DFT results

* the gas-phase dissociative electron attachment e⁻ + Zr(OMe)3(SMe) → Zr(OMe)3⁻ + SMe: ωB97M-V//ωB97X-D3(BJ) (remark: not checked against measurements) 0 K thermochemical threshold energy 3.37 eV
* the gas-phase dissociative ionization e⁻ + NSi2H6 → SiH3NSiH2 + H⁺ + 2 e⁻, parent molecule: disilylaminyl radical: ωB97M-V//ωB97X-D3(BJ) (remark: not checked against measurements) 0 K thermochemical threshold energy 15.17 eV
* dissociative electron ionisation of an isolated PtO3 molecule into PtO2⁺, atomic oxygen and 2 outgoing electrons: ωB97M-V//ωB97X-D3(BJ) (remark: not checked against measurements; unsure, as CCSD(T) disagrees; spin-contaminated) 0 K thermochemical threshold energy 13.65 eV
* gas-phase DEA channel CuCl(N2) + e⁻ → CuCl⁻ + N2: r2SCAN-D4//ωB97X-D3(BJ) (remark: not checked against measurements) 0 K thermochemical threshold energy -0.11 eV
* the gas-phase dissociative ionization e⁻ + SnClBr2 → SnClBr + Br⁺ + 2 e⁻: CCSD(T)//ωB97X-D3(BJ) (remark: not checked against measurements) 0 K thermochemical threshold energy 12.99 eV
* the gas-phase dissociative ionization e⁻ + Y(vinyl)Cl2 → Y(vinyl)Cl + Cl⁺ + 2 e⁻: CCSD(T)//ωB97X-D3(BJ) (remark: not checked against measurements) 0 K thermochemical threshold energy 18.26 eV
* the gas-phase dissociative ionization e⁻ + SnEt2Cl2 → SnEt2Cl⁺ + Cl + 2 e⁻: PBE0-D3(BJ)//ωB97X-D3(BJ) (remark: not checked against measurements) 0 K thermochemical threshold energy 10.74 eV
* gas-phase negative ion formation via e⁻ + CF3CH2OH → CF2CH2OH + F⁻, parent molecule: 2,2,2-trifluoroethanol: r2SCAN-D4//ωB97X-D3(BJ) (remark: not checked against measurements) 0 K thermochemical threshold energy 1.98 eV
* gas-phase dissociative ionization e⁻ + HfF(NMe2)3 → Hf(NMe2)3⁺ + F + 2 e⁻: r2SCAN-D4//ωB97X-D3(BJ) (remark: not checked against measurements) 0 K thermochemical threshold energy 12.29 eV
* dissociative ionization of gaseous BF(OH) by electron impact to give BF + OH⁺ + 2 e⁻: B2GP-PLYP-D3(BJ)//ωB97X-D3(BJ) (remark: not checked against measurements) 0 K thermochemical threshold energy 17.03 eV
* electron-induced heterolytic dissociation Mo(C4H6)(CO)3 → Mo(C4H6)(CO)2⁻ + CO⁺ in the gas phase, ligand: butadiene: ωB97M-V//ωB97X-D3(BJ) (remark: not checked against measurements) 0 K thermochemical threshold energy 14.61 eV
* gas-phase dissociative ionization e⁻ + SnCl(OMe) → Sn(OMe) + Cl⁺ + 2 e⁻: r2SCAN-D4//ωB97X-D3(BJ) (remark: not checked against measurements) 0 K thermochemical threshold energy 17.24 eV